Q: What does HSE06 on r2SCAN geometries give for a Ga atom (bonded to 5 O; 3.25 Å from the defect) at an O vacancy holding one H (charge +1; as H on metal; the missing O was bonded to 1 In and 2 Ga; nearest metals Ga at 2.1 Å, Ga at 2.4 Å, In at 2.7 Å, Zn at 3.2 Å and Zn at 3.2 Å) in a-InGaZnO (In:Ga:Zn = 2:1:2) (remark: such values missed their lab check; a learned potential made the glass)?
A: The C_Q(⁷¹Ga) is -29.3 MHz.

Task: estimate the HSE06 on r2SCAN geometries result for a Ga atom (bonded to 4 O at 1.81 to 1.92 Å) (the higher in coupling of 2 such) in a-InGaZnO4 obtained at a quenching rate of 3 K ps⁻¹ (non-defective cell, melt-quench realization 2) (remark: such values missed their lab check; a learned potential made the glass).
Answer: C_Q(⁷¹Ga) 28.2 MHz

Task: estimate the HSE06 on r2SCAN geometries result for a Ga atom (bonded to 5 O; 3.66 Å from the defect) at an O vacancy holding one H (charge -1; as H on metal; the missing O was bonded to 3 Ga and 1 Zn; nearest metals Ga at 2.0 Å, Ga at 2.2 Å, Ga at 2.4 Å, Zn at 2.4 Å and Ga at 3.0 Å) in a-InGaZnO (In:Ga:Zn = 1:3:2) (remark: such values missed their lab check; a learned potential made the glass; it may ionize in a larger cell; metals trap two of the electrons, and in HSE06 such forms are almost never as stable as charge +1; includes a lasting rearrangement of the glass).
Answer: C_Q(⁷¹Ga) -10.3 MHz

Q: What does LAK on r2SCAN geometries give for a Ga atom (bonded to 4 O; 3.28 Å from the defect) at interstitial H (charge -1; as a hydroxyl; nearest metals Ga at 2.3 Å, Ga at 2.6 Å, Ga at 2.7 Å, In at 2.8 Å and Ga at 3.1 Å) in amorphous In-Ga oxide (In:Ga = 1:2) (remark: such values missed their lab check; a learned potential made the glass; metals trap two of the electrons, and in HSE06 such forms are almost never as stable as charge +1; includes a lasting rearrangement of the glass)?
A: The C_Q(⁷¹Ga) is 19.0 MHz.

Task: estimate the r2SCAN with semicore states result for a Ga atom (bonded to 6 O at 1.90 to 2.09 Å) (the higher in coupling of 2 such) in amorphous Ga2O3 (non-defective cell, melt-quench realization 1) (remark: such values missed their lab check; a learned potential made the glass).
Answer: C_Q(⁷¹Ga) 8.8 MHz

Task: estimate the HSE06 on r2SCAN geometries result for a Ga atom (bonded to 5 O; to 4 O without the defect; 2.30 Å from the defect) at interstitial H (charge -1; as a hydroxyl; nearest metals Ga at 2.3 Å, Ga at 2.4 Å, Ga at 2.4 Å, Ga at 2.9 Å and Ga at 3.0 Å) in amorphous Ga-Zn mixed oxide with a molar Ga-to-Zn ratio of 5:1 (remark: such values missed their lab check; a learned potential made the glass; metals trap two of the electrons, and in HSE06 such forms are almost never as stable as charge +1).
Answer: C_Q(⁷¹Ga) 12.8 MHz

Q: What does r²SCAN give for a Ga atom (bonded to 4 O; 3.54 Å from the defect) at an O vacancy holding two H (charge +2; as one H on metal and a hydroxyl; the missing O was bonded to 3 Ga; nearest metals Ga at 2.0 Å, Ga at 2.2 Å, Ga at 2.6 Å, Ga at 3.2 Å and Ga at 3.4 Å) in amorphous In-Ga mixed oxide with a molar In-to-Ga ratio of 1:5 (remark: such values missed their lab check; a learned potential made the glass)?
A: The C_Q(⁷¹Ga) is 13.9 MHz and the EFG tensor asymmetry is 0.68.

Q: What does HSE06 on r2SCAN geometries give for a Ga atom (with a share of the trapped electrons; neighbours O at 1.88, 1.92 and 1.99 Å; nearest metal Zn at 2.55 Å; 1.58 Å from the defect) at an O vacancy holding one H (charge -1; as H on metal; the missing O was bonded to 1 Ga and 2 Zn; nearest metals Zn at 1.6 Å, Ga at 1.6 Å, Zn at 2.2 Å, Zn at 2.6 Å and In at 3.3 Å) in a-InGaZnO (In:Ga:Zn = 2:1:1) (remark: such values missed their lab check; a learned potential made the glass; the structure isn't a minimum in HSE06; it may ionize in a larger cell; metals trap two of the electrons, and in HSE06 such forms are almost never as stable as charge +1)?
A: The C_Q(⁷¹Ga) is -21.0 MHz and the EFG tensor asymmetry is 0.77.

Task: estimate the HSE06 on r2SCAN geometries result for a Ga atom (with a share of the trapped electrons; neighbours O at 1.85, 1.92 and 1.97 Å; nearest metal Zn at 2.44 Å; 1.44 Å from the defect) at an O vacancy holding one H (charge -1; as H on metal; the missing O was bonded to 3 Ga; nearest metals Ga at 1.4 Å, Zn at 2.0 Å, Ga at 2.3 Å, Zn at 3.0 Å and Ga at 3.2 Å) in a-InGaZnO (In:Ga:Zn = 1:2:1) (remark: such values missed their lab check; a learned potential made the glass; metals trap two of the electrons, and in HSE06 such forms are almost never as stable as charge +1).
Answer: C_Q(⁷¹Ga) -31.1 MHz and EFG tensor asymmetry 0.32

Q: What does r²SCAN give for a Ga atom (with a share of the trapped electrons; neighbours O at 1.85, 1.90 and 1.91 Å; nearest metal Ga at 2.37 Å; 4.1 Å from the defect) at an O vacancy holding one H (charge -1; as H on metal; the missing O was bonded to 1 Ga and 3 Zn; nearest metals Ga at 1.8 Å, Zn at 1.9 Å, Zn at 2.2 Å, Zn at 2.6 Å and Zn at 3.3 Å) in a-InGaZnO (In:Ga:Zn = 1:3:6) (remark: such values missed their lab check; a learned potential made the glass; metals trap two of the electrons, and in HSE06 such forms are almost never as stable as charge +1)?
A: The C_Q(⁷¹Ga) is -22.6 MHz and the EFG tensor asymmetry is 0.51.

Q: What does LAK on r2SCAN geometries give for a Ga atom (bonded to 4 O; 3.00 Å from the defect) at interstitial H (charge +1; as a hydroxyl; nearest metals In at 2.6 Å, In at 2.7 Å, In at 2.7 Å, Zn at 2.9 Å and Ga at 3.0 Å) in a-InGaZnO (In:Ga:Zn = 3:1:2) (remark: such values missed their lab check; a learned potential made the glass; the structure isn't a minimum in HSE06)?
A: The C_Q(⁷¹Ga) is -12.2 MHz.

Q: What does HSE06 on r2SCAN geometries give for a Ga atom (bonded to 4 O; 2.40 Å from the defect) at interstitial H (charge +1; as a hydroxyl; nearest metals Ga at 2.4 Å, Zn at 2.7 Å, Zn at 2.8 Å, Zn at 2.9 Å and Ga at 3.0 Å) in a-InGaZnO (In:Ga:Zn = 3:1:1) (remark: such values missed their lab check; a learned potential made the glass)?
A: The C_Q(⁷¹Ga) is 19.8 MHz.

Q: What does HSE06 on r2SCAN geometries give for a Ga atom (bonded to 4 O at 1.83 to 1.90 Å) in amorphous Ga-Zn mixed oxide with a molar Ga-to-Zn ratio of 1:5 (non-defective cell, melt-quench realization 1) (remark: such values missed their lab check; a learned potential made the glass)?
A: The C_Q(⁷¹Ga) is 22.7 MHz.

Q: What does LAK on r2SCAN geometries give for a Ga atom (bonded to 5 O at 1.83 to 1.98 Å) in amorphous In-Ga mixed oxide with a molar In-to-Ga ratio of 1:1 (non-defective cell, melt-quench realization 2) (remark: such values missed their lab check; a learned potential made the glass)?
A: The C_Q(⁷¹Ga) is 21.1 MHz.

Task: estimate the HSE06 on r2SCAN geometries result for a Ga atom (bonded to 4 O at 1.79 to 1.90 Å) (the lower in coupling of 2 such) in a-InGaZnO (In:Ga:Zn = 3:2:1) (non-defective cell, melt-quench realization 1) (remark: such values missed their lab check; a learned potential made the glass).
Answer: C_Q(⁷¹Ga) -20.0 MHz

Task: estimate the HSE06 on r2SCAN geometries result for a Ga atom (bonded to 5 O; 3.66 Å from the defect) at an O vacancy (charge +2; the missing O was bonded to 3 In; nearest metals In at 2.3 Å, In at 2.4 Å, In at 2.5 Å, In at 2.8 Å and Ga at 3.7 Å) in amorphous In-Ga mixed oxide with a molar In-to-Ga ratio of 3:1 (remark: such values missed their lab check; a learned potential made the glass).
Answer: C_Q(⁷¹Ga) 22.4 MHz